We ran ωB97M-V/SMD//B3LYP-D4 with 12 explicit outer waters on aqueous [TiO(C3H3O4)(H2O)3]⁺ (octahedral, singlet, ligand bound by 2 carboxyl O, protonated at carboxyl O; ligand, in any protonation state: malonate) and found that its summed IAO partial charge of the outer waters is 0.58 e.
We ran LAK on r²SCAN geometries on an O atom (bonded to 4 Ga; 2.54 Å from the defect) at an O vacancy holding two H (charge 0; as two H on metals; the missing O was bonded to 1 In, 2 Ga and 1 Zn; nearest metals Ga at 2.0 Å, Ga at 2.2 Å, In at 2.3 Å, Zn at 2.8 Å and Ga at 3.4 Å) in amorphous In-Ga-Zn oxide (In:Ga:Zn = 2:3:1) (remark: such values missed their lab check; a learned potential made the glass) and found that its ¹⁷O quadrupole coupling C_Q (eQV_zz/h) is 3.47 MHz.
We ran TASK on r²SCAN+rVV10 geometries on antimony-doped 2H-WS2 (P63/mmc) at a doping level of 3.7×10²⁰ atoms/cm³ (1% S-site substitution) (layered crystal in bulk form, neutral dopant superlattice, r2SCAN+rVV10 cell parameters of the undoped host, SOC excluded) (remark: not checked against measurements) and found that its free-hole density normalized to the dopant density (p/N_dop) is 1.
We ran PBEsol ΔSCF on r²SCAN+rVV10 geometries on an In atom (in CH2In; bonded to C, and to 2 O of the surface) of the adsorbed product of the step O-InMe2* → O-In(CH2)* + CH4 (earlier: InMe3 binds at O-H and loses Me as CH4) on α-cristobalite SiO2 (101) with silanol number α_OH = 4.9 nm⁻² (single silanols) (surface concentration Γ = 0.61 nm⁻²) (remark: its lab check passed, but had no case like this; its calibration, in a metal, may not carry over; the product may have lower forms) and found that its In 3d5/2 core ionization energy (relative to the vacuum level of the surface with no adsorbate, calibrated using one experimental peak) is 450.89 eV.
When the etch step Cl2(g) → Cl (on 1 Hf and 1 O) + Cl (on 2 Hf), with the surface's Hf-O formed, and Hf-O parted (Cl2 breaking its Cl-Cl bond) on clean monoclinic HfO2(001) surface (1.06 nm^2 surface supercell) is calculated with r²SCAN+rVV10 (remark: not checked against measurements; a barrierless path may exist; a higher saddle may lie on the way; the saddle covers only a later part of the step; the saddle may be that of another motion; the surface is metastable, as it has a lower form), the activation barrier relative to the initial state is 0.10 eV, the TS energy relative to separated reactants is -1.52 eV and the overall energy barrier (largest energy rise from any state to any later state) is 0.10 eV.
We ran r²SCAN on HSE06 geometries on the Sc–Y complex (Sc_{Al}–Y_{Al}) in wurtzite AlN (charge -1, spin 1/2, about C1 symmetry, nucleus: Sc with 4 N at 2.04 to 2.11 Å, part of the defect and with the most spin) (remark: not checked against measurements; the sign means little, as η is near 1) and found that its ⁴⁵Sc quadrupolar coupling constant C_Q is -16.2 MHz.
When Al(hfac) adsorbed on Al/Cu-terminated η2-CuAl(001) (axes b < c < a) (hfac: hexafluoroacetylacetonate) is calculated with rev-vdW-DF2, the minimum adsorbate–surface Al–Cu distance is 2.51 Å, the shortest bond from adsorbate Al to surface Al is 2.75 Å, the minimum adsorbate–surface O–Al distance is 1.88 Å, the minimum adsorbate–surface C–Al distance is 2.21 Å, the maximum Al–O bond distance in the adsorbate is 1.93 Å and the maximum O–C bond distance in the adsorbate is 1.46 Å.
When Ru(CH3C(CH)C(CH2)CH3)(CO)3 adsorbed on the Al/Ru-terminated RuAl(110) surface is calculated with RPBE//rev-vdW-DF2 (remark: the same calculation in rev-vdW-DF2 missed its lab check), the ΔE_f [Ru(s), CH4(g), H2O(g), H2(g) reference] is 11.29 eV.
We ran r²SCAN on substitutional Ir on the Ti site (Ir_{Ti}) in tetragonal SrTiO3 [I4/mcm, #140] (overall spin moment 3 μB when the defect charge is +2, 2 μB when it is +1) (remark: depends on the cell's size; may include a distortion of the host itself; such energies were too low in their lab check) and found that its vertical transition energy for radiative electron capture, initial charge state +2 is 0.68 eV, its optical ionization energy (vertical) for electron detrapping from charge +1 is 2.17 eV, its E_em^vert (h⁺ capture, initial q = +1) is 0.13 eV and its vertical photoionization energy for hole emission from charge state +2 is 1.62 eV.
We ran r²SCAN on an O atom (bonded to 3 In and 1 Ga; 3.67 Å from the defect) at an O vacancy holding one H (charge -1; as H on metal; the missing O was bonded to 3 In and 1 Ga; nearest metals Ga at 1.7 Å, In at 2.0 Å, In at 2.4 Å, In at 2.7 Å and In at 2.9 Å) in amorphous In-Ga-O with In:Ga = 1:1 (remark: not checked against measurements; a learned potential made the glass; the structure isn't a minimum in HSE06; it may ionize in a larger cell; metals trap two of the electrons, and in HSE06 such forms are almost never as stable as charge +1; without the cell's charged background, about 0.2 eV higher per unit of positive charge; with the core hole its sign may differ) and found that its initial-state O 1s binding energy relative to the average for oxygen in the defect-free film is -0.24 eV and its initial-state O 1s core-level binding energy shift relative to the same atom in the defect-free structure is 0.03 eV.
We ran r²SCAN on Ti diffusing by the vacancy mechanism in cubic Al1 Os1 [Pm-3m, #221] (substitutional on the Al site, paired with an Al vacancy, chemical potentials limited by the elemental phases or spontaneous vacancy formation, competing compounds neglected) (remark: this method missed its lab check; diffusion in real samples may be far faster) and found that its activation energy of diffusion with equilibrium vacancies, Os-rich is 6.80 eV and its activation energy of diffusion with equilibrium vacancies, Al-rich is 7.69 eV.
When Be on Ti's site in amorphous Ti42C17N41 (mean over sites) is calculated with PBEsol on r²SCAN geometries (remark: not checked against measurements; a learned potential made the glass; some hops differ from the host atom's; sites were chosen for an easy hop of the host's atom), the E_bind to an adjacent Ti vacancy (> 0 for attraction) is 0.04 eV.
We ran HSE06 on r²SCAN geometries on AlP (F-43m) with C on 6.25% of the Al sites (1.5×10²¹ cm⁻³) (periodic array of neutral dopants, at the undoped r2SCAN lattice, no spin-orbit coupling) (remark: not checked against measurements; other states lie between the host-like edges) and found that its calculated doping-induced change in the separation of the host-like conduction and valence band edges is -0.057 eV and its calculated HOMO–LUMO gap of the doped supercell over the sampled k-points is 0.232 eV.
We ran r²SCAN on an O atom (bonded to 3 In and 1 Zn; 3.99 Å from the defect) at an O vacancy with one H 2.4 Å away (charge -1; as H on metal; the missing O was bonded to 2 Ga and 1 Zn; the metals nearest to the vacant site are Zn at 1.4 Å, Ga at 1.4 Å, Ga at 2.0 Å, Zn at 3.4 Å and Zn at 3.7 Å) in amorphous InGaZnO4 (cooled at 3 K/ps) (remark: such values missed their lab check; a learned potential made the glass; it may ionize in a larger cell; metals trap two of the electrons, and in HSE06 such forms are almost never as stable as charge +1) and found that its ¹⁷O quadrupole coupling C_Q (eQV_zz/h) is 1.89 MHz and its asymmetry parameter of the nuclear quadrupole interaction is 0.52.
When Si on Hf's site near the interface of Hf0.5Zr0.5O2/SiO2 on Si(001) (0.9 Å into the amorphous Hf0.5Zr0.5O2 from interface 2, the first interface of SiO2 with Hf0.5Zr0.5O2, at a site bonded to 6 O) is calculated with HSE06 (remark: one site in one model; one charge is only metastable; the glass itself may hold the carrier; not converged with the cell's size; this method missed its lab check), the 0/-1 CTL with respect to the VBM of Si is 2.10 eV, the distance of the (0/-1) trap level below E_C of Si is -0.98 eV, the thermodynamic transition level ε(0/-1) relative to the valence band maximum of amorphous SiO2 is 5.58 eV, the E_C − E_t (0/-1, a-SiO2) is 1.90 eV, the thermodynamic transition level ε(0/-1) relative to the valence band maximum of amorphous Hf0.5Zr0.5O2 is 5.22 eV and the E_C − E_t (0/-1, a-Hf0.5Zr0.5O2) is 0.09 eV.
When a Ga atom (bonded to 4 O; to 5 O without the defect; 2.28 Å from the defect) at an O vacancy holding one H (charge +1; as H on metal; the missing O was bonded to 3 Ga; nearest metals Ga at 1.7 Å, Ga at 2.3 Å, Ga at 2.5 Å, Ga at 2.9 Å and Ga at 3.3 Å) in amorphous Ga-Zn-O with Ga:Zn = 5:1 is calculated with LAK on r²SCAN geometries (remark: such values missed their lab check; a learned potential made the glass), the ⁷¹Ga NMR quadrupolar coupling parameter C_Q is 25.6 MHz.
We ran r²SCAN on an In atom (bonded to 5 O; to 4 O without the defect; 2.48 Å from the defect) at interstitial H (charge -1; as a hydroxyl; nearest metals In at 2.4 Å, In at 2.5 Å, In at 2.7 Å, In at 2.9 Å and Ga at 3.2 Å) in a-InGaZnO (In:Ga:Zn = 10:1:1) (remark: such values missed their lab check, which had only other elements; a learned potential made the glass; it may ionize in a larger cell; metals trap two of the electrons, and in HSE06 such forms are almost never as stable as charge +1; includes a lasting rearrangement of the glass) and found that its C_Q(¹¹⁵In) is -125 MHz and its asymmetry parameter of the nuclear quadrupole interaction is 0.76.
We ran rev-vdW-DF2 on the surface reaction AlH(CH3)2(a) → AlH(CH3)(a) + CH3(a) on Al-terminated Al3Ta(110) with I preadsorbed at 5.7 atoms nm⁻² (cell cross-section 1.4 nm^2) (remark: this method missed its lab check on clean surfaces' barriers; an adsorbed state may be short-lived; the layer rearranges into a higher form than its reference, and a lower one may exist; only an estimate, as no saddle converged; further bonds break past the saddle) and found that its forward barrier E_a,fwd, referenced to the adsorbed reactant is 0.27 eV.
When K migration by the vacancy mechanism in ZrB2 [P6/mmm] (on Zr's site, paired with a vacancy of Zr) is calculated with r²SCAN (remark: this method missed its lab check; may not be converged with the cell's size), the Q at fixed vacancy concentration is 5.32 eV.
When an O atom (bonded to 2 Ga and 1 Zn; 2.79 Å from the defect) at an O vacancy holding one H (charge +1; as H on metal; the missing O was bonded to 2 Ga and 1 Zn; nearest metals Ga at 1.9 Å, Zn at 2.0 Å, Ga at 2.5 Å, Ga at 2.5 Å and Zn at 3.5 Å) in amorphous Ga-Zn-O with Ga:Zn = 2:1 is calculated with r²SCAN (remark: not checked against measurements; a learned potential made the glass; includes a lasting rearrangement of the glass; without the cell's charged background, about 0.2 eV higher per unit of positive charge; with the core hole its sign may differ), the initial-state O 1s binding energy relative to the average for oxygen in the defect-free film is 0.08 eV and the initial-state O 1s core-level binding energy shift relative to the same atom in the defect-free structure is 0.01 eV.
We ran HISS on V_Ga close to the coherent Al0.25Ga0.75N/GaN(0001) heterointerface, Al0.25Ga0.75N strained to GaN (1.6 Å into GaN from interface 2, N-face GaN (000-1) / Al0.25Ga0.75N, 4-fold N coordination) (remark: one site in one model; a metastable level in HSE06; a broken-symmetry spin state; the same calculation in HSE06 missed its lab check) and found that its Fermi level position above the GaN VBM where the stable charge state changes between +1 and 0 is 1.44 eV.
We ran RPBE//rev-vdW-DF2 on CH3OH* → CH2OH* + H* on Rh(111) at an hfac precoverage of 1.3 nm⁻² (1.57 nm² cell, hfac: hexafluoroacetylacetonate) (remark: the clean surface's cell may differ in width) and found that its E_TS(covered) − E_TS(clean), both relative to the gas phase is -0.25 eV.
We ran LAK on r²SCAN geometries on In-doped wurtzite CdSe (P6₃mc) with In on 1.39% of the Cd sites (2.4×10²⁰ cm⁻³) (neutral dopants in a periodic supercell, lattice constants fixed at the undoped r2SCAN+rVV10 values, without SOC) (remark: the same calculation in HSE06 missed its lab check) and found that its calculated doping-induced change in the separation of the host-like conduction and valence band edges is -0.033 eV.
When the F–Fe complex (F_{N}–Fe_{Ga}) in wurtzite GaN (charge +2, spin 5/2, about Cs symmetry, nucleus: F with 1 Fe at 2.10 Å and 3 Ga at 2.21 to 2.31 Å, part of the defect, 2.1 Å from the atom with the most spin) is calculated with HSE06 (remark: in a test radical the isotropic part was over 25% off the all-electron value), the isotropic ¹⁹F hyperfine coupling constant is 62.1 MHz and the axial component b of the fluorine-19 hyperfine interaction (A∥ = a_iso + 2b) is 15.5 MHz.